DFT results

Calculations on ordered Sr0.5Ca0.5O2 (space group C2/m, monoclinic) with SevenNet-0+D3(BJ) (machine-learned potential) (remark: without LO-TO splitting) yield a highest Γ-point phonon frequency of 832 cm-1.
With PBEsol, we obtain for KGaSe2 (space group C2/c) (remark: without LO-TO splitting) a highest Γ-point phonon frequency of 280 cm-1.
Calculations on Sc4HfRu (space group P4/mmm, tetragonal) with PET-OMAD-S (machine-learned potential) (remark: without LO-TO splitting) yield a highest Γ-point phonon frequency of 264 cm-1.
Calculations on strontium nickelate (SrNiO3) (space group P63mc, hexagonal) with PET-OMAD-S+D3(BJ) (machine-learned potential) (remark: without LO-TO splitting) yield a highest Γ-point phonon frequency of 679 cm-1.
Calculations on ScAgGe (space group P-6m2) with PBEsol (remark: without LO-TO splitting) yield a highest Γ-point phonon frequency of 249 cm-1.
With SevenNet-l3i5 (machine-learned potential), we obtain for RhCo2 (space group P4/nmm, tetragonal) (remark: without LO-TO splitting) a highest Γ-point phonon frequency of 278 cm-1.
Calculations on Au4Cu3 (space group I4/mmm, tetragonal) with PBEsol (remark: without LO-TO splitting) yield a highest Γ-point phonon frequency of 218 cm-1.
With SevenNet-l3i5 (machine-learned potential), we obtain for Hf2WTiO8 (space group Immm, orthorhombic) (remark: without LO-TO splitting) a highest Γ-point phonon frequency of 722 cm-1.
With MACE-MPA-0 (machine-learned potential), we obtain for ordered CdSe0.2Te0.8 (space group I-4m2, tetragonal) (remark: without LO-TO splitting) a highest Γ-point phonon frequency of 170 cm-1.
With PET-OMat-S (machine-learned potential), we obtain for MnCr2WO8 (space group Cmmm) (remark: not the ground state; without LO-TO splitting) a highest Γ-point phonon frequency of 810 cm-1.
Calculations on Fe4PtNi3 (space group R3m) with PBEsol (remark: without LO-TO splitting) yield a highest Γ-point phonon frequency of 327 cm-1.
Calculations on ordered In0.5Ga0.5P0.25Sb0.75 (space group R-3m, rhombohedral) with PBEsol (remark: without LO-TO splitting) yield a highest Γ-point phonon frequency of 180 cm-1.
Calculations on ordered InP0.75As0.25 (space group P3m1, trigonal) with PET-MAD-S 1.6 (machine-learned potential) (remark: without LO-TO splitting) yield a highest Γ-point phonon frequency of 328 cm-1.
With Stillinger-Weber (force field), we obtain for Cd3ZnSe3Te (space group Cm) (remark: without LO-TO splitting) a highest Γ-point phonon frequency of 298 cm-1.
With SevenNet-0 (machine-learned potential), we obtain for Hf2RuAl3 (space group P63/mmc, hexagonal) (remark: without LO-TO splitting) a highest Γ-point phonon frequency of 466 cm-1.
With PET-OMat-S (machine-learned potential), we obtain for Cd4SnS3Te2 (space group R3m, rhombohedral) (remark: without LO-TO splitting) a highest Γ-point phonon frequency of 225 cm-1.
Calculations on Hf5Zn (space group P4/mmm, tetragonal) with MACE-MPA-0 (machine-learned potential) (remark: without LO-TO splitting) yield a highest Γ-point phonon frequency of 148 cm-1.
With PET-OMat-S (machine-learned potential), we obtain for RuAl12 (space group Im-3, cubic) (remark: without LO-TO splitting) a highest Γ-point phonon frequency of 353 cm-1.
Calculations on V2MnPd8 (space group C2/m) with SevenNet-l3i5 (machine-learned potential) (remark: without LO-TO splitting) yield a highest Γ-point phonon frequency of 211 cm-1.
With PBEsol, we obtain for Mg3Ag3Zn2 (space group Immm, orthorhombic) (remark: without LO-TO splitting) a highest Γ-point phonon frequency of 272 cm-1.
Calculations on Y2PdAg (space group P4/mmm, tetragonal) with PBEsol (remark: without LO-TO splitting) yield a highest Γ-point phonon frequency of 174 cm-1.
Calculations on Hf4VC5 (space group I4/mmm) with PET-MAD-S 1.6 (machine-learned potential) (remark: without LO-TO splitting) yield a highest Γ-point phonon frequency of 736 cm-1.
Calculations on Hf2MoPtSi2 (space group Pmn21, orthorhombic) with PET-MAD-S 1.6 (machine-learned potential) (remark: without LO-TO splitting) yield a highest Γ-point phonon frequency of 396 cm-1.
With SevenNet-0 (machine-learned potential), we obtain for IrCo2Cu2Al5 (space group C2/m, monoclinic) (remark: without LO-TO splitting) a highest Γ-point phonon frequency of 324 cm-1.